Simulation summary

According to HSE06 (relaxed in HSE06), (O₂)_i in a-InGaO (In:Ga = 1:5) (at a void-edge site hosting molecular O₂ (S = 1) at q = 0, neither O coordinated to a metal) (remark: a learned potential made the glass; not checked against measurements, and a related check on crystals missed; one site in one model) has an Ec − ε(0/-2) of 1.08 eV and an Ec − ε(0/-1) of 1.42 eV. At the LAK ΔSCF on r2SCAN geometries level, an O atom (neighbours Ga at 1.92 Å (which has 4 O), Ga at 1.95 Å (5 O), In at 2.19 Å (6 O), Zn at 2.39 Å (4 O); 2.42 Å from the defect) at interstitial H (charge -1; as H on metal; nearest metals Zn at 1.7 Å, Ga at 2.0 Å, In at 2.2 Å, In at 2.3 Å and Zn at 2.9 Å) in amorphous In-Ga-Zn-O (In:Ga:Zn = 2:3:1) (remark: not checked against measurements; a learned potential made the glass; usually not the lowest form at this charge; without the cell's charged background, about 0.2 eV higher per unit of positive charge) shows an O 1s core-level binding energy shift relative to the O average in the defect-free film of -0.23 eV.